At the PBEsol+U level, Sr5Ti5O13 (P-1) (remark: without LO-TO splitting) shows a maximum zone-center phonon frequency (no LO-TO splitting) of 758 cm^-1. According to DFT-r2SCAN, G-phase Zr₆Co₁₆Ge₇ (remark: without LO-TO splitting) has a maximum zone-center phonon frequency (no LO-TO splitting) of 343 cm^-1. According to DFT-r2SCAN, CeCuS₂ (P2₁/c) (remark: without LO-TO splitting) has a maximum zone-center phonon frequency (no LO-TO splitting) of 302 cm^-1. According to DFT-r2SCAN, Cu₃In₂(PO₄)₄ (P2₁/c) (remark: without LO-TO splitting) has a maximum zone-center phonon frequency (no LO-TO splitting) of 1166 cm^-1. At the DFT-r2SCAN level, Mg₃(BO₃)(OH)₃ (P6₃/m) (remark: without LO-TO splitting) shows a maximum zone-center phonon frequency (no LO-TO splitting) of 3804 cm^-1. According to DFT-r2SCAN, SrSn4(PO4)6 (R-3) (remark: without LO-TO splitting) has a maximum zone-center phonon frequency (no LO-TO splitting) of 1220 cm^-1. According to r²SCAN+rVV10, BaAg₂SiTe₂Se₂ (C2) (remark: without LO-TO splitting) has a maximum zone-center phonon frequency (no LO-TO splitting) of 415 cm^-1. According to DFT-r2SCAN, Pd₃Te₂ (Cmcm) (remark: without LO-TO splitting) has a maximum zone-center phonon frequency (no LO-TO splitting) of 178 cm^-1. According to DFT-r2SCAN, Sr₂ScNbO₆ (C2/m) (remark: without LO-TO splitting) has a maximum zone-center phonon frequency (no LO-TO splitting) of 819 cm^-1. At the r²SCAN+rVV10 level, RbDyZnTe₃ (Cmcm) (remark: without LO-TO splitting) shows a maximum zone-center phonon frequency (no LO-TO splitting) of 189 cm^-1. According to DFT-r2SCAN, K₃Rh(C₂O₄)₂Cl₂·4H₂O (C2/m) (remark: without LO-TO splitting) has a maximum zone-center phonon frequency (no LO-TO splitting) of 3719 cm^-1. At the DFT-r2SCAN level, CdSe (Fm-3m) (remark: has imaginary modes; without LO-TO splitting) shows a maximum zone-center phonon frequency (no LO-TO splitting) of 91 cm^-1. As measured, CdSe (wurtzite, P63mc) has a zone-centre TO phonon of 20.5 meV (4 K). At the DFT-r2SCAN level, YRh3B2 (P6/mmm) (remark: without LO-TO splitting) shows a maximum zone-center phonon frequency (no LO-TO splitting) of 588 cm^-1. According to r²SCAN+U, LiNi(SO4)F (P-1) (remark: without LO-TO splitting) has a maximum zone-center phonon frequency (no LO-TO splitting) of 1184 cm^-1. At the r²SCAN+rVV10 level, MgZnSe2 (Pnma) (remark: without LO-TO splitting) shows a maximum zone-center phonon frequency (no LO-TO splitting) of 369 cm^-1. At the DFT-r2SCAN level, BaGa₂As₂O₇ (R32) (remark: without LO-TO splitting) shows a maximum zone-center phonon frequency (no LO-TO splitting) of 962 cm^-1. At the r²SCAN+rVV10 level, Ag₂HgSiTe₃Se (Cm) (remark: without LO-TO splitting) shows a maximum zone-center phonon frequency (no LO-TO splitting) of 411 cm^-1. At the r²SCAN+rVV10 level, MoTeS (R3m) (remark: without LO-TO splitting) shows a maximum zone-center phonon frequency (no LO-TO splitting) of 417 cm^-1. According to r²SCAN+rVV10, In2AsP (P-4m2) (remark: without LO-TO splitting) has a maximum zone-center phonon frequency (no LO-TO splitting) of 302 cm^-1. According to r²SCAN+U, Sr2V3O9 (Cc) (remark: without LO-TO splitting) has a maximum zone-center phonon frequency (no LO-TO splitting) of 974 cm^-1. According to DFT-r2SCAN, BaSn₂IF₅ (Pmma) (remark: has imaginary modes; without LO-TO splitting) has a maximum zone-center phonon frequency (no LO-TO splitting) of 462 cm^-1. At the DFT-r2SCAN level, Li₂B₂Se₅ (C2/c) (remark: without LO-TO splitting) shows a maximum zone-center phonon frequency (no LO-TO splitting) of 645 cm^-1. According to r²SCAN+rVV10, Cu(HSeO₃)₂·2H₂O (P2₁/c) (remark: without LO-TO splitting) has a maximum zone-center phonon frequency (no LO-TO splitting) of 3567 cm^-1. According to DFT-r2SCAN, VCoSi (F4̄3m) (remark: without LO-TO splitting) has a maximum zone-center phonon frequency (no LO-TO splitting) of 373 cm^-1. At the DFT-r2SCAN level, CrBe₁₂ (I4/mmm) (remark: without LO-TO splitting) shows a maximum zone-center phonon frequency (no LO-TO splitting) of 889 cm^-1. According to DFT-r2SCAN, B2 AuZn (remark: without LO-TO splitting) has a maximum zone-center phonon frequency (no LO-TO splitting) of 136 cm^-1. At the r²SCAN+rVV10 level, AgAlSiTe₄ (I4̄) (remark: without LO-TO splitting) shows a maximum zone-center phonon frequency (no LO-TO splitting) of 363 cm^-1. According to r²SCAN+rVV10, Ba₃SnS₅ (I4/mcm) (remark: has imaginary modes; without LO-TO splitting) has a maximum zone-center phonon frequency (no LO-TO splitting) of 399 cm^-1. At the DFT-r2SCAN level, Zr₄CuP (P4/mcc) (remark: without LO-TO splitting) shows a maximum zone-center phonon frequency (no LO-TO splitting) of 316 cm^-1. According to r²SCAN+rVV10, europium(III) chloride (P2₁/m) (remark: without LO-TO splitting) has a maximum zone-center phonon frequency (no LO-TO splitting) of 240 cm^-1. At the r²SCAN+rVV10 level, BiGaAlSe4 (P4/nnc) (remark: without LO-TO splitting) shows a maximum zone-center phonon frequency (no LO-TO splitting) of 417 cm^-1. According to r²SCAN+U, SrCaVF₆ (P3̄1c) (remark: without LO-TO splitting) has a maximum zone-center phonon frequency (no LO-TO splitting) of 485 cm^-1.